Simulation summary

| Compound | Symmetry | System | Method | Remark | ²⁹Si isotropic hyperfine coupling constant [MHz] | ²⁹Si dipolar hyperfine coupling T (A∥ = a_iso + 2T) [MHz] |
|---|---|---|---|---|---|---|
| diamond cubic Si | Fd-3m | Al on Si's site next to Se on Si's site, charge 0, spin 1/2, about C3v symmetry, nucleus: Si with 4 Si at 2.36 Å, 4.5 Å from the atom with the most spin, mean of 3 alike | HSE | probably depends on the cell's size; the isotropic part lacks core polarization | -8.70 | 0.06 |
| 4H-carborundum | P63mc, #186 | complex formed by a boron substitutional on carbon and a phosphorus substitutional on carbon (B_C–P_C), 4H polytype, charge +1, spin 1/2, on the quasi-cubic site of C and the quasi-cubic site of C, about C1 symmetry, nucleus: Si with 3 C at 1.87 to 1.88 Å and 1 B at 2.01 Å, 2.01 Å from the atom with the most spin | DD-PBE0 on HSE06 geometries | the isotropic part lacks core polarization | -34.5 | -21.3 |
| alpha-quartz SiO2 | P3221 | Ge on Si's site next to interstitial K, charge 0, spin 1/2, about C1 symmetry, nucleus: Si with 4 O at 1.60 to 1.65 Å, 3.3 Å from the atom with the most spin | PBEsol on HSE06 geometries | this charge is never the stable one; the isotropic part lacks core polarization | -8.09 | -0.79 |
| β-trisilicon tetranitride | - | complex formed by an aluminum substitutional on silicon and a titanium substitutional on silicon (Al_Si–Ti_Si), charge 0, spin 1/2, about C1 symmetry, nucleus: Si with 4 N at 1.72 to 1.77 Å, 1.77 Å from the atom with the most spin, the higher in isotropic coupling's size of 2 such | HSE | the isotropic part lacks core polarization | 25.3 | 0.17 |